Calculated properties

With DFT-r2SCAN, we obtain for the AlTi₂HfN (110) surface [Cmcm] (6.0 Å slab) a mean distance to the nearest neighbour of 2.175 Å, a distance between the film's outermost nuclei of 4.678 Å and a shortest distance between two atoms of 1.922 Å. Calculations on the Heusler GaCo₂Nb (110) surface (4.2 Å slab) with DFT-PBEsol yield a mean distance to the nearest neighbour of 2.363 Å, a distance between the film's outermost nuclei of 2.304 Å and a shortest distance between two atoms of 2.320 Å. With DFT-PBEsol, we obtain for a slab cut parallel to the (001) plane of Ti₅O₂ (approx. thickness 8 Å, V instead of the outermost Ti) a mean distance to the nearest neighbour of 2.017 Å, a height between the outermost atoms of 6.019 Å and a distance from a replaced site to the nearest atom of the rest of the film of 2.060 Å. With DFT-r2SCAN, we obtain for the (010) surface of La2CoAg [P21/m] (11.1 Å film) a mean distance to the nearest neighbour of 2.586 Å, a distance between the film's outermost nuclei of 9.825 Å and a shortest distance between two atoms of 2.140 Å. With DFT-PBEsol, we obtain for a slab cut parallel to the (010) plane of ZnCo₂Hf₂ (film thickness ~10 Å, plane indexed on the ordered lattice, Fe replacing the outermost Co atoms) a mean distance to the nearest neighbour of 2.397 Å, a height between the outermost atoms of 9.691 Å and a distance from a replaced site to the nearest atom of the rest of the film of 2.147 Å. With DFT-r2SCAN, we obtain for the (110) surface of ZrTiMoPd [F-43m] (4.5 Å film) a mean distance to the nearest neighbour of 2.567 Å, a distance between the film's outermost nuclei of 2.527 Å and a shortest distance between two atoms of 2.502 Å. With DFT-r2SCAN, we obtain for the L12-ordered PtFe₃ (311) surface (5.5 Å slab) a mean distance to the nearest neighbour of 2.518 Å, a distance between the film's outermost nuclei of 4.360 Å and a shortest distance between two atoms of 2.452 Å. With DFT-r2SCAN, we obtain for the GaZn₄Ca₅ (101) surface [P4/mmm] (10.6 Å slab) a mean distance to the nearest neighbour of 3.028 Å, a distance between the film's outermost nuclei of 9.950 Å and a shortest distance between two atoms of 2.652 Å.